DFT results

r2SCAN+rVV10 run on tetragonal (P42/nmc) HfO2 with Al on 6.25% of the cation sites, Si on 3.12% of the cation sites and compensating vacancies on 1.56% of the O sites, stress-free, one quasi-random Hf29Al2SiO63 cell (remark: the tetragonal cell is distorted, and is tetragonal only on average) finished: mass per unit volume = 9.918 g/cm³, effective polar optical phonon frequency = 253 cm⁻¹